trigonal Cs3K2RbSb2 (P3m1), (11-20) surface plane, 6.1-Å-thick slab by PET-MAD-S 1.6+D3(BJ) (machine-learned potential) → γ$_{surf}$ 0.24 J/m2
Hg$_{2}$STe (P-4m2, #115), antimony substitutional on tellurium, 1 out of 8 by MACE-MPA-0 (machine-learned potential) → substitutional energy 0.78 eV